Relaxed structures from a DFT study of Au on Ga's site at the Ga core of the Frank partial of vacancy type in GaAs (F-43m)

They can include metastable forms and reference structures, such as a clean host or a free molecule. Learned potentials proposed many of the starting structures, and made any amorphous part.

The defect in the dipole's cell (As308AuGa307, charge +2), relaxed in r2SCAN:
616
Lattice="21.3215 -21.2769 -1.8854 20.0624 21.2769 1.9412 0 0 16.0337" pbc="T T T"
Ga 26.359 -1.228 -0.053
Ga 26.285 -11.048 0.026
As 26.282 -8.592 0.035
Ga 28.533 -7.635 -0.011
As 33.06 -7.428 0.035
Ga 7.861 -6.64 0.043
As 28.507 -5.231 0.015
Ga 23.992 -4.544 0.035
As 7.91 -4.172 0.032
Ga 30.546 -3.893 0.012
As 35.286 -3.726 0.045
Ga 10.272 -3.617 -0.029
Ga 3.353 -2.956 0.029
Ga 37.649 -2.848 0.05
As 24.092 -2.109 0.043
Ga 29.576 -1.694 0.016
As 3.503 -0.472 0.042
As 37.734 -0.354 0.043
As 19.116 -18.342 0.089
Ga 21.501 -17.582 0.093
As 21.587 -15.12 0.074
Ga 23.943 -14.343 0.059
Ga 16.957 -14.101 0.077
As 23.967 -11.881 0.053
As 17 -11.636 0.073
Ga 19.349 -10.953 0.068
Ga 12.431 -10.407 0.079
As 19.371 -8.502 0.068
As 12.44 -7.95 0.092
Ga 21.696 -7.759 0.056
Ga 14.812 -7.392 0.064
Ga 35.275 -6.25 0.051
As 21.692 -5.313 0.058
As 14.839 -4.958 0.067
Ga 17.187 -4.328 0.075
As 17.239 -1.907 0.1
Ga 19.558 -1.173 0.081
Ga 12.695 -0.593 0.1
Ga 14.955 2.127 0.221
As 12.602 1.739 0.87
Ga 9.469 7.58 1.791
As 7.362 6.189 1.94
As 14.092 7.669 1.925
As 9.527 10.043 1.88
As 16.306 11.033 1.948
Ga 11.677 11.352 1.916
Ga 27.459 -14.288 2.036
As 27.47 -11.783 2.043
Ga 29.676 -10.613 2.02
As 29.741 -8.139 2.037
Ga 25.12 -7.811 2.044
Ga 31.866 -6.774 2.044
As 25.073 -5.374 2.048
Ga 27.325 -4.52 2.001
As 31.892 -4.221 2.016
As 4.504 -3.836 2.031
Ga 6.891 -3.166 2.034
Ga 34.083 -2.892 2.039
As 27.475 -2.117 1.993
As 7.175 -0.652 2.025
As 34.114 -0.285 2.028
Ga 4.816 0.318 2.021
Ga 38.968 0.456 2.048
Ga 25.323 1.927 2.043
As 4.973 2.819 2.011
As 32.18 3.504 2.002
Ga 7.377 3.609 2.018
Ga 34.566 4.039 2.016
As 25.318 4.342 2.021
As 18.539 4.526 2.046
Ga 27.671 4.899 2.024
Ga 20.831 5.303 2.027
As 34.661 6.524 2.011
As 27.73 7.342 2.004
As 20.847 7.742 1.991
Ga 30.109 7.858 2.006
Ga 23.163 8.477 1.994
Ga 16.339 8.592 1.962
As 30.121 10.318 1.998
As 23.186 10.921 1.979
Ga 25.527 11.6 1.985
Ga 18.613 11.87 1.962
As 25.56 14.048 1.976
As 18.636 14.324 1.952
Ga 20.976 15.105 1.963
As 21.046 17.564 1.956
As 22.687 -18.407 2.102
Ga 17.95 -17.492 2.093
As 25.121 -15.147 2.069
As 18.066 -15.014 2.082
Ga 20.427 -14.286 2.079
As 20.471 -11.825 2.072
As 13.542 -11.341 2.073
Ga 22.806 -11.065 2.059
Ga 15.9 -10.722 2.077
As 22.815 -8.613 2.06
As 15.915 -8.269 2.079
As 8.954 -7.568 2.055
Ga 18.267 -7.626 2.074
Ga 11.306 -6.963 2.067
As 18.285 -5.188 2.079
As 11.32 -4.478 2.073
Ga 20.603 -4.455 2.069
Ga 13.729 -4.113 2.073
As 20.692 -2.019 2.072
As 13.698 -1.717 2.081
Ga 23.008 -1.257 2.073
Ga 16.075 -1.071 2.088
Ga 31.941 1.026 2.051
As 23.004 1.172 2.053
As 16.257 1.323 2.097
Ga 18.528 2.095 2.068
Ga 13.994 5.275 2.13
As 11.57 4.755 2.54
Au 29.577 -1.486 3.146
As 12.747 1.506 3.39
As 10.851 6.893 3.664
Ga 12.896 8.293 3.907
As 12.888 10.729 3.924
As 15.147 14.258 3.942
As 17.506 17.601 3.946
As 19.981 20.876 3.947
Ga 26.278 -11.027 4.048
As 12.441 -7.941 4.048
Ga 28.518 -7.524 4.038
As 33.066 -7.438 4.04
Ga 30.526 -3.766 3.967
As 35.28 -3.719 4.046
Ga 3.354 -2.959 4.027
As 3.508 -0.476 4
Ga 1.171 0.397 3.996
Ga 35.395 0.526 4.031
As 26.442 1.112 4.043
Ga 15.042 2.121 4.032
As 8.556 2.616 4.047
As 35.631 3.054 4.029
Ga 3.754 3.651 3.996
As 28.763 4.035 4.029
As 21.92 4.448 4.037
Ga 31.141 4.466 4.028
Ga 24.233 5.179 4.037
Ga 17.435 5.352 4.048
As 31.211 6.929 4.016
Ga 33.58 7.472 4.02
As 24.276 7.613 3.996
As 17.44 7.785 3.986
Ga 26.619 8.265 3.983
Ga 19.737 8.589 3.996
As 26.641 10.702 3.983
As 19.749 11.036 3.972
Ga 29.016 11.248 3.999
Ga 15.131 11.781 3.951
Ga 22.075 11.797 3.98
As 22.119 14.253 3.97
Ga 24.471 14.968 3.981
Ga 17.468 15.134 3.954
Ga 19.875 18.4 3.955
As 19.118 -18.342 4.102
Ga 21.504 -17.584 4.107
As 21.587 -15.12 4.087
Ga 23.943 -14.341 4.077
Ga 16.951 -14.11 4.084
As 23.964 -11.874 4.067
As 16.998 -11.644 4.079
Ga 19.347 -10.956 4.077
Ga 12.435 -10.397 4.061
As 26.288 -8.56 4.054
As 19.371 -8.506 4.077
Ga 21.695 -7.763 4.068
Ga 14.809 -7.373 4.089
Ga 7.854 -6.636 4.059
Ga 35.275 -6.245 4.052
As 21.695 -5.318 4.073
As 28.463 -5.094 4.058
As 14.829 -4.934 4.1
Ga 23.994 -4.543 4.069
Ga 17.183 -4.325 4.084
As 7.896 -4.164 4.064
Ga 37.645 -2.845 4.06
As 24.101 -2.113 4.09
As 17.238 -1.904 4.072
Ga 26.397 -1.273 4.087
Ga 19.556 -1.168 4.062
Ga 12.702 -0.78 4.139
As 37.734 -0.35 4.053
Ga 8.246 0.114 4.148
As 30.731 0.419 4.081
As 19.567 1.263 4.097
Ga 21.873 2.011 4.056
As 15.171 4.515 4.09
Ga 10.263 -3.641 4.179
Ga 11.027 3.099 4.254
As 10.349 -1.223 4.816
Ga 28.704 1.707 4.782
Ga 9.556 7.332 5.786
As 9.597 9.888 5.833
As 7.349 6.151 5.902
As 13.994 7.538 5.94
Ga 11.679 11.331 5.924
Ga 27.494 -14.308 6.048
As 27.487 -11.799 6.039
Ga 29.708 -10.656 5.951
As 29.764 -8.167 6.006
Ga 31.85 -6.72 6.008
As 31.83 -4.152 6.002
As 4.468 -3.851 6.04
Ga 34.073 -2.919 6.047
Ga 4.668 0.339 6.031
Ga 25.258 1.885 6.035
As 4.956 2.822 6
As 32.175 3.412 6.027
Ga 7.377 3.601 6.018
Ga 34.545 4.021 6.035
As 25.351 4.321 6.02
Ga 27.691 5.015 5.998
Ga 20.815 5.291 6.041
As 34.655 6.509 6.027
As 27.717 7.424 5.997
As 20.859 7.733 5.996
Ga 30.11 7.873 6.013
Ga 16.252 8.524 5.98
Ga 23.173 8.477 5.997
As 30.127 10.33 6.006
As 23.188 10.919 5.985
As 16.283 10.987 5.96
Ga 25.533 11.581 5.992
Ga 18.592 11.847 5.972
As 25.559 14.035 5.987
As 18.627 14.309 5.961
Ga 20.969 15.097 5.969
As 21.044 17.559 5.96
As 22.699 -18.406 6.116
Ga 17.948 -17.491 6.104
As 25.14 -15.148 6.077
As 18.064 -15.012 6.092
Ga 20.424 -14.282 6.088
As 20.474 -11.819 6.082
As 13.531 -11.321 6.079
Ga 22.808 -11.05 6.071
Ga 15.897 -10.736 6.082
As 22.828 -8.594 6.072
As 15.914 -8.289 6.082
Ga 25.134 -7.772 6.06
As 8.968 -7.575 6.06
Ga 18.262 -7.633 6.082
Ga 11.354 -7.093 6.079
As 25.12 -5.327 6.073
As 18.276 -5.197 6.086
As 11.404 -4.665 6.086
Ga 20.592 -4.464 6.077
Ga 27.358 -4.369 6.105
Ga 13.739 -4.007 6.105
Ga 6.832 -3.166 6.064
As 20.638 -2.029 6.08
As 27.638 -1.966 6.142
As 13.851 -1.562 6.146
Ga 22.951 -1.269 6.077
Ga 16.2 -1.03 6.093
As 6.925 -0.636 6.085
As 34.198 -0.327 6.063
Ga 38.978 0.455 6.06
Ga 32.029 0.87 6.099
As 22.963 1.16 6.054
As 16.056 1.375 6.138
Ga 18.392 2.109 6.084
As 18.511 4.537 6.072
Ga 13.898 5.088 6.077
As 12.109 3.445 6.387
As 10.379 -1.188 7.346
Ga 28.634 1.789 7.264
As 10.706 6.874 7.842
Ga 29.513 -1.692 7.889
Ga 12.828 8.217 7.935
As 12.872 10.682 7.931
As 15.139 14.254 7.946
Ga 26.285 -11.042 8.049
Ga 28.53 -7.615 8.034
As 33.047 -7.404 8.02
As 7.91 -4.171 8.048
Ga 10.272 -3.616 7.986
Ga 3.353 -2.957 8.046
Ga 26.3 -1.266 8.05
Ga 8.333 0.209 7.965
Ga 1.17 0.398 8.036
As 30.561 0.478 8.037
As 26.411 1.125 8.041
As 8.588 2.825 8.046
As 35.633 3.046 8.042
Ga 3.774 3.652 8.006
As 28.742 4.094 7.997
As 21.928 4.446 8.039
Ga 31.132 4.466 8.012
Ga 24.237 5.18 8.006
As 31.21 6.929 8.015
Ga 33.574 7.487 8.025
As 24.273 7.613 8.005
As 17.449 7.784 7.981
Ga 26.618 8.255 8.017
Ga 19.744 8.586 7.989
As 26.639 10.693 8.004
As 19.749 11.032 7.977
Ga 29.01 11.245 8.008
Ga 15.111 11.769 7.953
Ga 22.073 11.792 7.985
As 22.11 14.246 7.977
Ga 24.458 14.957 7.984
Ga 17.464 15.131 7.96
As 17.507 17.602 7.952
Ga 19.882 18.403 7.963
As 20.007 20.88 7.957
As 19.117 -18.343 8.109
Ga 21.502 -17.581 8.111
As 21.587 -15.119 8.091
Ga 23.943 -14.34 8.078
Ga 16.95 -14.107 8.095
As 23.968 -11.877 8.07
As 16.997 -11.641 8.09
Ga 19.346 -10.956 8.086
Ga 12.43 -10.407 8.095
As 26.285 -8.585 8.056
As 19.369 -8.505 8.086
As 12.439 -7.95 8.108
Ga 21.693 -7.761 8.077
Ga 14.81 -7.392 8.081
Ga 7.861 -6.64 8.058
Ga 35.27 -6.245 8.06
As 21.689 -5.318 8.083
As 28.512 -5.212 8.056
As 14.836 -4.958 8.084
Ga 23.986 -4.542 8.076
Ga 17.184 -4.328 8.093
Ga 30.539 -3.851 8.068
As 35.276 -3.725 8.057
Ga 37.643 -2.849 8.067
As 24.036 -2.112 8.101
As 17.23 -1.907 8.115
Ga 19.546 -1.172 8.097
Ga 12.696 -0.592 8.115
As 3.503 -0.472 8.06
As 37.741 -0.355 8.072
Ga 35.404 0.516 8.078
As 19.573 1.259 8.057
Ga 21.876 2.01 8.055
As 15.113 4.53 8.12
Ga 17.391 5.354 8.08
Ga 14.956 2.124 8.238
Ga 10.727 4.364 8.161
As 12.602 1.74 8.889
Ga 9.471 7.582 9.799
As 14.093 7.669 9.939
As 9.53 10.046 9.886
Ga 11.672 11.37 9.911
Ga 29.685 -10.622 10.03
As 31.89 -4.258 10.049
As 4.505 -3.838 10.047
As 7.176 -0.653 10.041
Ga 4.818 0.318 10.038
Ga 25.31 1.947 10.041
As 4.974 2.82 10.027
As 32.164 3.464 10.031
Ga 7.378 3.61 10.034
Ga 34.549 4.025 10.04
As 25.306 4.357 10.036
Ga 27.657 4.912 10.02
Ga 20.831 5.303 10.04
As 7.363 6.19 9.954
As 34.653 6.513 10.03
As 27.727 7.35 10.012
As 20.847 7.742 10.007
Ga 30.108 7.858 10.02
Ga 23.163 8.477 10.005
Ga 16.34 8.592 9.977
As 30.121 10.318 10.014
As 23.187 10.92 9.993
As 16.307 11.033 9.963
Ga 25.527 11.598 9.997
Ga 18.614 11.869 9.977
As 25.56 14.047 9.99
As 18.636 14.324 9.968
Ga 20.976 15.104 9.979
As 21.046 17.563 9.973
As 22.689 -18.408 10.119
Ga 17.948 -17.493 10.11
As 25.122 -15.148 10.085
As 18.067 -15.014 10.098
Ga 20.428 -14.282 10.096
Ga 27.461 -14.29 10.051
As 20.478 -11.818 10.088
As 27.474 -11.787 10.059
As 13.542 -11.34 10.088
Ga 22.815 -11.05 10.076
Ga 15.899 -10.722 10.093
As 22.835 -8.591 10.077
As 15.914 -8.27 10.096
As 29.761 -8.159 10.051
Ga 25.145 -7.768 10.062
As 8.954 -7.566 10.07
Ga 18.265 -7.627 10.091
Ga 11.305 -6.962 10.082
Ga 31.887 -6.769 10.051
As 25.144 -5.318 10.067
As 18.28 -5.189 10.098
As 11.318 -4.478 10.089
Ga 20.597 -4.456 10.088
Ga 27.403 -4.38 10.054
Ga 13.727 -4.112 10.089
Ga 6.892 -3.166 10.05
Ga 34.064 -2.924 10.06
As 20.655 -2.019 10.099
As 27.712 -1.952 10.051
As 13.694 -1.716 10.098
Ga 22.956 -1.247 10.097
Ga 16.07 -1.07 10.106
As 34.086 -0.304 10.058
Ga 38.971 0.454 10.074
Ga 31.888 0.976 10.051
As 22.993 1.181 10.068
As 16.257 1.323 10.115
Ga 18.528 2.096 10.083
As 18.54 4.526 10.062
Ga 13.994 5.274 10.145
As 11.57 4.757 10.554
As 12.748 1.506 11.409
As 10.85 6.896 11.676
Ga 12.892 8.301 11.914
As 12.881 10.739 11.926
Ga 28.509 -7.585 12.043
Ga 30.546 -3.869 12.048
Ga 3.354 -2.961 12.043
Ga 29.522 -1.694 11.966
Ga 26.362 -1.246 12.045
As 3.511 -0.478 12.017
Ga 1.175 0.395 12.013
Ga 15.042 2.122 12.05
As 35.628 3.046 12.047
Ga 3.755 3.651 12.013
As 28.741 4.111 12.05
Ga 31.133 4.468 12.044
As 31.211 6.931 12.029
Ga 33.579 7.474 12.035
As 24.273 7.622 12.013
As 17.44 7.785 12.003
Ga 26.616 8.271 11.994
Ga 19.738 8.588 12.012
As 26.641 10.707 11.997
As 19.748 11.035 11.989
Ga 29.016 11.251 12.013
Ga 15.128 11.782 11.963
Ga 22.075 11.796 11.996
As 15.143 14.258 11.953
As 22.119 14.251 11.986
Ga 24.472 14.965 11.996
Ga 17.465 15.132 11.968
As 17.503 17.599 11.962
Ga 19.873 18.399 11.972
As 19.983 20.875 11.968
As 19.119 -18.344 12.116
Ga 21.504 -17.585 12.123
As 21.586 -15.122 12.103
Ga 23.941 -14.345 12.092
Ga 16.951 -14.11 12.1
As 23.961 -11.88 12.083
As 17 -11.643 12.095
Ga 19.349 -10.955 12.093
Ga 26.274 -11.043 12.062
Ga 12.438 -10.394 12.077
As 26.278 -8.583 12.067
As 19.374 -8.504 12.093
As 12.441 -7.938 12.064
Ga 21.699 -7.759 12.081
As 33.074 -7.457 12.051
Ga 14.809 -7.373 12.105
Ga 7.854 -6.636 12.075
Ga 35.277 -6.256 12.07
As 21.703 -5.314 12.087
As 28.494 -5.188 12.06
As 14.826 -4.934 12.116
Ga 24.005 -4.544 12.071
Ga 17.179 -4.325 12.102
As 7.896 -4.164 12.081
As 35.282 -3.731 12.063
Ga 37.643 -2.848 12.077
As 24.088 -2.111 12.087
As 17.224 -1.904 12.095
Ga 19.537 -1.164 12.088
As 37.721 -0.352 12.071
As 30.545 0.489 12.054
Ga 35.373 0.515 12.055
As 26.402 1.142 12.06
As 19.562 1.267 12.116
Ga 21.866 2.019 12.071
As 8.558 2.616 12.063
As 15.171 4.517 12.108
As 21.916 4.454 12.055
Ga 24.227 5.191 12.053
Ga 17.436 5.353 12.065
Ga 10.263 -3.641 12.196
Ga 12.701 -0.78 12.158
Ga 8.247 0.114 12.165
Ga 11.028 3.101 12.27
As 10.349 -1.223 12.835
Ga 28.622 1.817 12.806
Ga 9.558 7.327 13.802
As 9.601 9.876 13.845
As 7.351 6.146 13.917
Ga 11.681 11.321 13.937
Ga 29.716 -10.675 13.968
As 29.777 -8.198 14.012
Ga 31.887 -6.776 14.046
As 31.886 -4.261 14.047
As 27.758 -1.953 14.041
Ga 4.669 0.338 14.047
As 4.957 2.82 14.017
As 32.163 3.41 14.038
Ga 7.378 3.599 14.034
Ga 34.538 4.019 14.047
As 25.345 4.341 14.04
Ga 27.679 5.056 14.031
As 34.653 6.508 14.041
As 13.988 7.546 13.953
As 27.713 7.456 14.021
As 20.859 7.735 14.015
Ga 30.112 7.882 14.025
Ga 16.249 8.525 13.996
Ga 23.173 8.479 14.017
As 30.128 10.337 14.021
As 23.188 10.92 14.004
As 16.278 10.988 13.975
Ga 25.533 11.581 14.01
Ga 18.59 11.846 13.988
As 25.559 14.034 14.005
As 18.624 14.308 13.977
Ga 20.968 15.095 13.986
As 21.044 17.557 13.976
As 22.699 -18.407 14.131
Ga 17.95 -17.49 14.115
As 25.14 -15.151 14.093
As 18.066 -15.01 14.107
Ga 20.426 -14.28 14.104
Ga 27.495 -14.314 14.064
As 20.476 -11.816 14.098
As 27.489 -11.808 14.053
As 13.534 -11.316 14.095
Ga 22.812 -11.047 14.086
Ga 15.9 -10.733 14.098
As 22.834 -8.589 14.086
As 15.916 -8.287 14.098
Ga 25.143 -7.766 14.07
As 8.968 -7.574 14.078
Ga 18.264 -7.631 14.097
Ga 11.355 -7.092 14.096
As 25.144 -5.315 14.075
As 18.277 -5.195 14.101
As 11.404 -4.664 14.104
Ga 20.593 -4.462 14.087
Ga 27.402 -4.378 14.062
Ga 13.739 -4.008 14.123
As 4.468 -3.852 14.057
Ga 6.832 -3.166 14.081
Ga 34.077 -2.939 14.067
As 20.643 -2.027 14.093
Ga 22.955 -1.262 14.083
Ga 16.197 -1.029 14.117
As 6.926 -0.636 14.102
As 34.138 -0.33 14.067
Ga 38.978 0.452 14.073
Ga 31.94 0.868 14.059
As 22.95 1.167 14.073
Ga 25.235 1.909 14.054
Ga 18.392 2.111 14.104
As 18.511 4.539 14.091
Ga 13.897 5.094 14.092
Ga 20.815 5.293 14.062
As 13.849 -1.563 14.166
As 16.056 1.376 14.157
As 12.107 3.452 14.404
Ga 28.636 1.824 15.281
As 10.378 -1.188 15.365
As 10.703 6.877 15.863
Ga 8.332 0.21 15.983
As 26.418 1.153 16.046
As 35.634 3.048 16.049
Ga 3.774 3.65 16.021
As 28.745 4.124 16.017
Ga 31.137 4.485 16.02
Ga 24.239 5.183 16.034
As 31.212 6.944 16.029
Ga 33.579 7.492 16.039
As 24.273 7.616 16.028
As 17.447 7.786 15.998
Ga 12.826 8.217 15.955
Ga 26.617 8.262 16.048
Ga 19.743 8.587 16.008
As 12.868 10.682 15.953
As 26.639 10.698 16.027
As 19.747 11.033 15.995
Ga 29.011 11.246 16.026
Ga 15.109 11.766 15.972
Ga 22.073 11.792 16.004
As 22.109 14.246 15.994
As 15.139 14.251 15.967
Ga 24.458 14.957 16.002
Ga 17.463 15.129 15.978
As 17.509 17.6 15.968
Ga 19.883 18.402 15.979
As 20.007 20.879 15.971
Ga 1.169 0.397 16.051
As 30.558 0.512 16.077
Ga 35.394 0.518 16.068
As 19.574 1.259 16.078
Ga 21.877 2.011 16.082
As 8.588 2.825 16.064
As 21.929 4.447 16.061
As 15.11 4.534 16.137
Ga 17.39 5.356 16.099
Ga 10.726 4.369 16.181
